compound, case, theory, remark, result
ZrO2 (amorphous), "reaction Zr-O + H2O → Zr-OH + H-O of one molecule with one Zr-O bond, state: pre-reaction complex, site: one bond selected for low TS energy, length: 2.01 Å, attacked Zr neighbours: 7 O, leaving O neighbours: 2 Zr, bond angle at leaving O: 150°", r2SCAN+rVV10, a learned potential made the glass; other bonds change too, distance between the attacked Zr and the leaving O 2.13 angstrom; distance of the molecule's oxygen atom from the attacked zirconium atom 2.55 angstrom; d(O_molecule–H_transferred) 1.05 angstrom; r(leaving O···transferred H) 1.38 angstrom
ZrSiO4 (amorphous), "reaction Zr-O + H2O → Zr-OH + H-O of one molecule with one Zr-O bond, at one 2.02 Å bond picked for a low product, with the attacked Zr bonded to 6 O, and the leaving O to 3 Zr at angles of 92° and 159° to the bond, with the molecule beside it, before it reacts", r2SCAN+rVV10, a learned potential made the glass; other bonds change too, distance between the attacked Zr and the leaving O 2.02 angstrom; distance of the molecule's oxygen atom from the attacked zirconium atom 4.29 angstrom; d(O_molecule–H_transferred) 1.00 angstrom; r(leaving O···transferred H) 2.86 angstrom
amorphous Zr2Al2O7, "reaction Zr-O + HF → Zr-F + H-O of one molecule with one Zr-O bond, at one 2.38 Å bond picked as typical, with the attacked Zr bonded to 7 O, and the leaving O to 1 Al and 3 Zr at angles of 87°, 90° and 129° to the bond, in the product", r2SCAN+rVV10, a learned potential made the glass; other bonds change too; the molecule splits at another bond first, distance between the attacked Zr and the leaving O 3.57 angstrom; distance of the molecule's fluorine atom from the attacked zirconium atom 2.35 angstrom; d(F_molecule–H_transferred) 3.24 angstrom; r(leaving O···transferred H) 0.99 angstrom